Computed values

Ag2KPS4 (space group I-42m, #121), gap: HSE06, wavelength: 589, thickness: 500
functional: r2SCAN with independent particles and HSE06's gap, at long wavelengths
independent-particle refractive index in the long-wavelength limit: 2.30
IPA birefringence Δn(0) in the static limit: 0.135

SnSr3Te4 (space group I4/mmm, #139), gap: HSE06, wavelength: 589, thickness: 500
functional: r2SCAN with independent particles and HSE06's gap, at long wavelengths
independent-particle refractive index in the long-wavelength limit: 3.02
IPA birefringence Δn(0) in the static limit: 0.453

chalcopyrite CdSiAs2, gap: HSE06, wavelength: 589, thickness: 500
functional: r2SCAN+rVV10 with independent particles and HSE06's gap, at long wavelengths
independent-particle refractive index in the long-wavelength limit: 3.27
IPA birefringence Δn(0) in the static limit: 0.025

NaB2AsO6 (space group R-3), gap: HSE06, wavelength: 589, thickness: 500
functional: r2SCAN with independent particles and HSE06's gap, at long wavelengths
independent-particle refractive index in the long-wavelength limit: 1.71
IPA birefringence Δn(0) in the static limit: 0.107

RaLiF3 (space group Pm-3m, #221), gap: HSE06, wavelength: 193, thickness: 500
functional: r2SCAN with independent particles and HSE06's gap, at long wavelengths
independent-particle refractive index in the long-wavelength limit: 1.58
IPA birefringence Δn(0) in the static limit: 0.000

LuAuO2 (space group R-3m), gap: HSE06, wavelength: 589, thickness: 500
functional: r2SCAN+rVV10 with independent particles and HSE06's gap, at long wavelengths
independent-particle refractive index in the long-wavelength limit: 2.33
IPA birefringence Δn(0) in the static limit: 0.175

Rb2GeI2Br2 (space group Fmm2, #42), gap: HSE06, wavelength: 589, thickness: 500
functional: r2SCAN+rVV10 with independent particles and HSE06's gap, at long wavelengths
independent-particle refractive index in the long-wavelength limit: 2.21
IPA birefringence Δn(0) in the static limit: 0.129

Ca2BN2Cl (space group R-3m, #166), gap: own, wavelength: 589, thickness: 500
functional: r2SCAN with independent particles and r2SCAN's gap, at long wavelengths
independent-particle refractive index in the long-wavelength limit: 1.90
IPA birefringence Δn(0) in the static limit: 0.163

Na2CuAs (space group Cmcm), gap: HSE06, wavelength: 589, thickness: 500
functional: r2SCAN+rVV10 with independent particles and HSE06's gap, at long wavelengths
independent-particle refractive index in the long-wavelength limit: 3.01
IPA birefringence Δn(0) in the static limit: 0.866

NbOBr2 (space group C2), gap: HSE06, wavelength: 589, thickness: 500
functional: r2SCAN+rVV10 with independent particles and HSE06's gap, at long wavelengths
independent-particle refractive index in the long-wavelength limit: 2.38
IPA birefringence Δn(0) in the static limit: 0.405

SnK2S3 (space group Cmc2_1, #36), gap: HSE06, wavelength: 589, thickness: 500
functional: r2SCAN+rVV10 with independent particles and HSE06's gap, at long wavelengths
independent-particle refractive index in the long-wavelength limit: 2.06
IPA birefringence Δn(0) in the static limit: 0.147

K3CuAu2As2 (space group C2/m), gap: HSE06, wavelength: 589, thickness: 500
functional: r2SCAN with independent particles and HSE06's gap, at long wavelengths
independent-particle refractive index in the long-wavelength limit: 2.83
IPA birefringence Δn(0) in the static limit: 0.349

CsB3O5 (space group P212121), gap: HSE06, wavelength: 589, thickness: 500
functional: r2SCAN with independent particles and HSE06's gap, at long wavelengths
independent-particle refractive index in the long-wavelength limit: 1.57
IPA birefringence Δn(0) in the static limit: 0.038
expt.: size of the birefringence 0.059 (single crystal, approximate)

SnS (space group P2_1/m, #11), gap: HSE06, wavelength: 589, thickness: 500
functional: r2SCAN with independent particles and HSE06's gap, at long wavelengths
independent-particle refractive index in the long-wavelength limit: 3.88
IPA birefringence Δn(0) in the static limit: 0.361
expt.: SnS (orthorhombic): refractive index 3.6 (single crystal, infrared, extrapolated to zero wavelength, excluding lattice and free-carrier parts, infrared reflection)

AuK3Po2 (space group R-3c, #167), gap: own, wavelength: 589, thickness: 500
functional: r2SCAN+rVV10 with independent particles and r2SCAN+rVV10's gap, at long wavelengths
independent-particle refractive index in the long-wavelength limit: 2.32
IPA birefringence Δn(0) in the static limit: 0.739

TiLi2Rb2Te4 (space group P4_2/mcm, #132), gap: HSE06, wavelength: 589, thickness: 500
functional: r2SCAN+rVV10 with independent particles and HSE06's gap, at long wavelengths
independent-particle refractive index in the long-wavelength limit: 2.32
IPA birefringence Δn(0) in the static limit: 0.025